{"formula": "InO(OH) → In(OH) + O (gas phase)", "xc": "r2SCAN-D4//ωB97X-D3(BJ)", "remark": "not checked against measurements", "bond strength (BDE, 0 K) [eV]": 2.54}
{"formula": "hydroxylated bixbyite In₂O₃(111) surface with a bridging OH density of 3.4 nm⁻²", "case": "reaction OH* + CF3COOH → O2CCF3* + H2O (surface group's replacement), A = 1.78 nm² per surface cell", "xc": "rev-vdW-DF2//r2SCAN+rVV10", "remark": "not checked against measurements; no saddle was found; the product isn't quite the equation's", "energetic span of the reaction path, desorption included (largest rise from any state to a later one) [eV]": 0.81}
{"formula": "clean (0001) surface of ruthenium", "case": "reaction RuCp2 → C10H9Ru* + H* (by C-H scission; RuCp2 = bis(cyclopentadienyl)ruthenium) at a full inhibitor layer of butylphosphonic acid (bound by BuPO3H2 → PC4H10O3* + ½ H2; 5.7 per nm²), A = 1.57 nm² per cell", "xc": "r2SCAN+rVV10", "remark": "not checked against measurements; a structure isn't fully relaxed; an inhibitor lifts off the surface, over an unknown barrier; from a constrained structure, not a true saddle; includes a rearrangement of the surface; the inhibitors move aside, over an unknown barrier; the reference layer relaxed to a lower form", "apparent barrier (transition state vs. separated reactants) [eV]": 4.63, "activation barrier relative to the adsorbed state [eV]": 5.19, "transition-state energy difference between the inhibited and uninhibited surfaces (inhibited − uninhibited, each at its best site) [eV]": 6.71}
{"formula": "wurtzite-type AlN with magnesium substituted on 16.7% and tantalum on 8.33% of the cation sites", "case": "zero external stress, random alloy modelled by one Al₃₆Mg₈Ta₄N₄₈ SQS", "xc": "DFT (r2SCAN)", "remark": "not checked against measurements", "a [angstrom]": 3.184, "cell parameter c [angstrom]": 5.033}
{"formula": "GeS₂ in non-crystalline form", "case": "one He atom, site of lowest insertion energy in one supercell, nearest atom of the unperturbed glass 3.29 Å from its center, tightest contact He–S 3.29 Å", "xc": "PBE0-D3(BJ) on r2SCAN+rVV10 geometries", "remark": "not checked against measurements; a learned potential made the glass", "E_sol (vs. free gas, < 0 if bound) [eV]": -0.04}
{"formula": "Cu2O(100) with 5.6 bridging OH per nm² (a model of copper's native oxide), carrying the product of Ru(EtCp)2 → C14H17Ru* + H* (by C-H scission, and then H2O leaves to the gas, taking the surface's OH with it)", "case": "reaction Ru(EtCp)(C7H8)* + H2 → RuH(C7H8)* + EtCpH, in-plane cell area 1.43 nm², pressure of the gas 10 Pa", "xc": "transition-state theory on HSE06-D3(BJ)//r2SCAN+rVV10", "remark": "not checked against measurements; the precursor's own reaction is doubtful; the reference surface relaxed to a lower form; the surface rearranged as it relaxed", "log10(net TOF / s⁻¹) at 150 °C, without competing reactions": -25.0, "log10(net TOF / s⁻¹) at 250 °C, without competing reactions": -18.7, "log10(net TOF / s⁻¹) at 350 °C, without competing reactions": -14.4, "log10(net TOF / s⁻¹) at 450 °C, without competing reactions": -11.3}
{"formula": "gaseous TaF2(OH)⁻", "case": "doublet, anion of: difluoro(hydroxo)tantalum", "xc": "ωB97X-D3(BJ)", "zero-point energy correction [eV]": 0.434, "harmonic frequency of the softest vibrational mode [cm⁻¹]": 113, "largest harmonic wavenumber [cm⁻¹]": 3727}
{"formula": "hydroxylated (-111) face of monoclinic-phase HfO₂ with singly coordinated OH at 2.3 nm⁻² and bridging OH at 2.3 nm⁻²", "case": "band of the bend of OH bonded to Hf and Zn (the higher in wavenumber of 2 such; one mode per cell) at the reacting site after the step O-H* + ZnEt2 → O-ZnEt* + C2H6, in-plane cell area of 1.3 nm²", "xc": "DFT (PBEsol)", "remark": "not checked against measurements; the product may have lower forms", "surface-normal component of the infrared intensity per cell [km/mol]": 43}
{"formula": "NH₂-loss channel in gas-phase electron ionization of GeH₂(NH₂) yielding 2 electrons and GeH₂⁺ as loosely associated fragments", "xc": "ωB97M-V//ωB97X-D3(BJ)", "remark": "not checked against measurements", "thermochemical reaction threshold ΔE(0 K) [eV]": 11.22}
{"formula": "BuOH adsorbed on Mo(110), with half a layer of O in threefold hollows (2×1)", "case": "non-dissociative adsorption, θ = 0.89 nm⁻²", "xc": "rev-vdW-DF2", "remark": "not checked against measurements", "adsorption energy, negative when adsorption is favourable [eV]": -1.07}
{"formula": "gas-phase reaction Rh(CH2CHCH2)(CO)2 → Rh(CH2CHCH2)(CO) + CO", "xc": "a collision-limit estimate on ωB97M-V//PBE0-D3(BJ) with Lindemann falloff", "remark": "not checked against measurements", "log10 of the upper limit to the rate constant in s⁻¹ at 300 °C in 100 Pa of N₂": 1.8}
{"formula": "w-GaN:Lu with Lu at 8.33% of cation sites", "case": "(0001) epitaxial film, biaxial strain of +1%, alloy modelled by one Ga₄₄Lu₄N₄₈ SQS, spatially uniform P reversal passing through hexagonal BN-like layers", "xc": "r2SCAN+rVV10", "saddle-point volume per cation site [Å3]": 22.70, "saddle-point c/a ratio": 1.523, "computed bandgap energy (at the transition state) [eV]": 2.1}
{"formula": "low-density amorphous InGaZnO₄ (5.53 g/cm³)", "case": "O atom (bonded to 1 In, 1 Ga and 1 Zn; 3.64 Å from the defect) at an O vacancy (charge 0; the missing O was bonded to 3 In; nearest metals In at 1.8 Å, In at 2.3 Å, In at 2.3 Å, Ga at 3.6 Å and Zn at 3.6 Å)", "xc": "LAK on r2SCAN geometries", "remark": "such values missed their lab check; a learned potential made the glass", "¹⁷O quadrupolar coupling constant C_Q [MHz]": -4.02}
{"formula": "transition state for the gas-phase silylation reaction Al(CH₃)₃ + SiHCl₃ → Al(SiCl₃)(CH₃)₂ + CH₄", "case": "singlet reaction channel", "xc": "ωB97X-D3(BJ)", "breaking aluminum–carbon bond distance [angstrom]": 2.10, "MBO(Al–C) for the breaking bond": 0.68, "breaking hydrogen–silicon bond distance [angstrom]": 1.82, "MBO(H–Si) for the breaking bond": 0.42, "incipient Al–Si bond distance [angstrom]": 2.65, "Mayer bond order between the bond-forming Al and Si atoms": 0.33}
{"formula": "atomic N adsorbed on a free monolayer of WS2", "case": "coverage 0.72 per nm²", "xc": "r2SCAN+rVV10", "remark": "at best metastable, as a reacted form is lower in r2SCAN+rVV10", "substrate deformation energy E_def,sub [eV]": 1.12, "E_int between the deformed adsorbate and surface [eV]": -2.11, "nonlocal dispersion contribution to the adsorption energy [eV]": -0.16, "ΔZPE of adsorption [eV]": 0.13, "highest harmonic wavenumber of the adsorbate [cm⁻¹]": 837}
{"formula": "bare α-Al₂O₃ (0001) substrate", "case": "C atom (bonded to H, N and C; one of 2 alike) of intact adsorbed pyridine, areal coverage of 0.73 per square nanometer", "xc": "PBEsol ΔSCF on r2SCAN+rVV10 geometries", "remark": "not checked against measurements; less sure, as electrons probably drifted into a level that the hole pulls down", "core-level C 1s binding-energy shift (relative to C bonded to H, N and C in gaseous pyridine) [eV]": 0.47}
{"formula": "non-crystalline In–Ga–Zn oxide with [In]:[Ga]:[Zn] = 1:1:2", "case": "O atom (bonded to 1 In, 1 Ga and 1 Zn; 3.45 Å from the defect) at interstitial H (charge +1; as a hydroxyl; nearest metals Ga at 2.4 Å, Zn at 2.5 Å, Zn at 2.6 Å, Zn at 2.8 Å and Ga at 2.9 Å)", "xc": "DFT (r2SCAN)", "remark": "not checked against measurements; a learned potential made the glass; without the cell's charged background, about 0.2 eV higher per unit of positive charge; with the core hole its sign may differ", "O 1s binding energy shift in the initial-state approximation, relative to the O mean in the pristine film [eV]": 0.47, "initial-state oxygen 1s core-electron binding energy minus that of the same atom without the defect [eV]": 0.12}
{"formula": "rutile TiO2", "case": "(111) film clamped to the lattice of WO2, space group C2/c, the ideal rutile cell's axes a ≤ b, single domain at 0 K and fixed strain", "xc": "r2SCAN+rVV10 with PBEsol's Born charges and ε∞", "remark": "this method missed its lab check; undoped rutile TiO2 comes out much too soft", "orientationally averaged static dielectric constant": 90.2, "out-of-plane static dielectric constant": 98.0, "static dielectric tensor component εaa": 67.8, "static κ along the b axis": 67.8, "static dielectric tensor component εcc": 135}
{"formula": "CH3NCCH2 adsorbed on Ru/Si-terminated CsCl-type RuSi(110)", "xc": "rev-vdW-DF2", "longest carbon-nitrogen bond length in the adsorbate [angstrom]": 1.47}
{"formula": "the gas-phase reaction AlMe2(NiPr2) → AlMe2 + NiPr2", "xc": "a collision-limit estimate on ωB97M-V//PBE0-D3(BJ)", "remark": "not checked against measurements", "upper bound on log10(k∞/s⁻¹) at 200 °C": -23.8, "upper bound on log10(k∞/s⁻¹) at 300 °C": -16.2, "upper bound on log10(k∞/s⁻¹) at 400 °C": -10.9}
{"formula": "aqueous conversion of [NiF4(H2O)2]²⁻ (distorted octahedral, triplet) to [NiF4(H2O)]²⁻ (square pyramidal, triplet)", "case": "balanced with H2O(l)", "xc": "r2SCAN-D4/SMD//B3LYP-D4 with no outer waters", "remark": "not checked against measurements; a species may have a lower form", "standard Gibbs energy difference (products − reactants) at 25 °C [kJ mol⁻¹]": 8.8}
{"formula": "neutral Cl loss channel in DEA to gaseous NClBr₂ leaving NBr₂⁻ as a loosely bound complex", "xc": "B2GP-PLYP-D3(BJ)//ωB97X-D3(BJ)", "remark": "not checked against measurements", "thermochemical reaction threshold ΔE(0 K) [eV]": -0.75}
{"formula": "3C-SiC crystal (F-43m) with 1.8×10²¹ tellurium atoms per cubic centimeter incorporated on 3.7% of its silicon sites", "case": "regular array of uncharged dopant atoms, r2SCAN-optimized cell of the undoped host, site point group -43m, spin-orbit effects omitted", "xc": "HSE06 on r2SCAN geometries", "remark": "this method missed its lab check; another form is close in energy, and other methods may prefer it", "m*_opt (electrons) [m_0]": 0.428, "unscreened plasma energy ħω_p [eV]": 3.40}
{"formula": "gas-phase dissociation GeCl2(NMe2)2⁻ → GeCl(NMe2)2 + Cl⁻", "xc": "ωB97M-V//ωB97X-D3(BJ)", "remark": "not checked against measurements", "dissociation energy at 0 K [eV]": 1.41}